Task: estimate the r2SCAN result for cubic HfAs (space group Fm3̄m).
Answer: resistivity at 300 K of a square wire 8 nm wide in r2SCAN 51.8 μΩ cm

Task: estimate the r2SCAN result for rhombohedral Sc₂B₂S (space group R3̄m).
Answer: resistivity at 300 K of a square wire 8 nm wide in r2SCAN 37.4 μΩ cm

Task: estimate the r2SCAN result for LiPd2CuH (space group P4/mmm).
Answer: resistivity at 300 K of a square wire 8 nm wide in r2SCAN 26.8 μΩ cm

Q: What does r2SCAN give for tetragonal Al₆TaTi (space group P4/mmm)?
A: The resistivity at 300 K of a square wire 8 nm wide in r2SCAN is 48.0 μΩ cm and the thermal conductivity of the electrons at 300 K is 46 W/(m K).

Q: What does r2SCAN give for cubic SnNiSc (space group F4̄3m)?
A: The resistivity at 300 K of a square wire 8 nm wide in r2SCAN is 53.7 μΩ cm.

Task: estimate the r2SCAN result for cubic AlZnIrLi (space group F4̄3m).
Answer: resistivity at 300 K of a square wire 8 nm wide in r2SCAN 19.2 μΩ cm

Task: estimate the r2SCAN result for tetragonal SnGa₃Ba (space group I4mm).
Answer: resistivity at 300 K of a square wire 8 nm wide in r2SCAN 32.5 μΩ cm

Q: What does r2SCAN give for tetragonal CdY₂H₂ (space group I4/mmm)?
A: The resistivity at 300 K of a square wire 8 nm wide in r2SCAN is 31.2 μΩ cm.

Task: estimate the r2SCAN result for ScPdSn (space group F-43m).
Answer: resistivity at 300 K of a square wire 8 nm wide in r2SCAN 47.6 μΩ cm

Task: estimate the r2SCAN result for hexagonal Ca₂NaN (space group P6₃/mmc).
Answer: resistivity at 300 K of a square wire 8 nm wide in r2SCAN 18.9 μΩ cm

Task: estimate the r2SCAN result for trigonal ordered K₂.₅Li₂.₅Sb (space group P3m1).
Answer: resistivity at 300 K of a square wire 8 nm wide in r2SCAN 31.3 μΩ cm

Task: estimate the r2SCAN result for NaMg2Pd2Pt (space group P4/mmm).
Answer: resistivity at 300 K of a square wire 8 nm wide in r2SCAN 15.9 μΩ cm